WC predicts that a neutral As vacancy in ZnAs2 (I4122) (24-atom cell, As-rich) has a defect formation energy of 1.72 eV.